Calculated properties

At the GAM level, a neutral As-on-Mg antisite in CsMg2Zn2As3 (space group P-4m2) (32-atom cell, from the pure elements) (remark: doubtful: it includes the strain energy of another functional's geometry) shows a formation energy of 1.7 eV.
According to r2SCAN+rVV10, the neutral Cr_V defect in VCrMnGe (vanadium chromium manganese germanide) (space group F-43m) (vs. pure elements, 32 atoms/cell) (remark: doubtful: it includes the strain energy of another functional's geometry) has a formation energy of 1.5 eV.
At the PBEsol level, the neutral V_In defect (4-fold site) in CuBiIn₄Se₈ (copper bismuth indium selenide) (space group R3m) (vs. pure elements, 28 atoms/cell) shows a formation energy of 2.5 eV.
At the PBEsol level, the neutral Cᵢ defect in hexagonal VB₂ (in the boron-rich limit, using a cell of 24 atoms) shows a formation energy of 5.8 eV.
At the PBEsol level, a neutral Te vacancy (site 7 of 7) in CdHg6Te7 (space group Cm) (42-atom cell, from the pure elements) shows a formation energy of 1.6 eV.
At the LDA level, the neutral Hᵢ defect in tetragonal Na₃SbS₄ (vs. pure elements, 32 atoms/cell) (remark: doubtful: it includes the strain energy of another functional's geometry) shows a formation energy of 0.5 eV.
According to HSE06, the neutral Ni_Al defect in La-Pt-Ni-Al compound LaPtNiAl (space group R3m) (vs. pure elements, 32 atoms/cell) (remark: doubtful: it includes the strain energy of another functional's geometry) has a formation energy of 1.4 eV.
According to r2SCAN, the neutral In_Sc defect in Sc-Pd-In compound ScPd₅In₂ (space group I4/mmm) (vs. pure elements, 32 atoms/cell) has a formation energy of 1.5 eV.
At the PBEsol level, the neutral Kᵢ defect in CsKO (cesium potassium oxide) (space group C2/m) (vs. pure elements, 36 atoms/cell) shows a formation energy of 0.5 eV.
According to PBEsol, the neutral Mo_Nb defect in Nb-W-Mo compound NbWMo₆ (space group P4/mmm) (vs. pure elements, 32 atoms/cell) has a formation energy of 0.4 eV.
At the PBEsol level, the neutral V_Cr defect in Hf-Cr-Al compound HfCrAl₆ (space group P4/mmm) (vs. pure elements, 32 atoms/cell) shows a formation energy of 1.1 eV.
At the PBEsol level, the neutral Oᵢ defect in Cr-Fe-Ir compound CrFe₄Ir (space group F-43m) (vs. pure elements, 24 atoms/cell) (remark: doubtful: the cells may differ in a second way, such as a distortion that only some of them made, so their differences needn't come from the stated change) shows a formation energy of 0.9 eV.
According to SevenNet-0 (machine-learned potential), the neutral Gaᵢ defect in In₅GaP₂Sb₄ (space group Pmm2) (vs. pure elements, 24 atoms/cell) has a formation energy of 1.2 eV.
According to PET-OMat-S (machine-learned potential), a neutral C interstitial in HfTi3Al2C2 (space group P3m1) (32-atom cell, from the pure elements) has a formation energy of 0.8 eV.
According to HSE06, a neutral Ta vacancy (site 1 of 2) in Ta3Nb5P8 (space group P1) (32-atom cell, from the pure elements) (remark: doubtful: it includes the strain energy of another functional's geometry) has a formation energy of 5.2 eV.
At the SevenNet-l3i5 (machine-learned potential) level, a neutral N interstitial in FeIr4ZnGa2 (space group P4/mmm) (32-atom cell, from the pure elements) (remark: doubtful: it relaxed to a cell whose proportions differ from the given one's by over 8%) shows a formation energy of 1.5 eV.
At the r2SCAN+D3(BJ) level, the neutral V_Pt defect in ZrPtS₃Se (space group P3m1) (vs. pure elements, 24 atoms/cell) shows a formation energy of 3.8 eV.
According to r2SCAN, the neutral Ge_Pt defect in Ca₂PtGe₂ (calcium platinum germanide) (space group C2/m) (vs. pure elements, 30 atoms/cell) has a formation energy of 1.7 eV.
At the SOGGA level, the neutral Pdᵢ defect in Pd₇SnSb₂ (palladium tin antimonide) (space group I4/mmm) (vs. pure elements, 30 atoms/cell) (remark: doubtful: it includes the strain energy of another functional's geometry) shows a formation energy of -0.7 eV.
At the AM05 level, the neutral Pd_Zn defect (site 1 of 5) in Ca-Pd-Zn compound Ca₂PdZn₇ (space group P-4m2) (vs. pure elements, 30 atoms/cell) (remark: doubtful: it includes the strain energy of another functional's geometry) shows a formation energy of -0.7 eV.
At the PBEsol level, the neutral Co_Pd defect in Ti-Co-Pd-Ga compound TiCoPdGa (space group I-4m2) (vs. pure elements, 32 atoms/cell) shows a formation energy of 0.2 eV.
At the r2SCAN+rVV10 level, the neutral Ti_Hf defect in HfTiNi₂Cu₂In₂ (space group P-4m2) (vs. pure elements, 32 atoms/cell) shows a formation energy of 0.3 eV.
According to HSE06, the neutral Zn_Cu defect (site 2 of 3) in Cu-Zn compound Cu₅Zn₆ (space group Immm) (in the copper-rich limit, using a cell of 33 atoms) (remark: doubtful: it includes the strain energy of another functional's geometry) has a formation energy of 0.5 eV.
According to LDA, the neutral V_Mo defect in RbLaMo₂O₈ (rubidium lanthanum molybdenum oxide) (space group P4/nnc) (vs. pure elements, 24 atoms/cell) (remark: doubtful: it includes the strain energy of another functional's geometry) has a formation energy of 11.8 eV.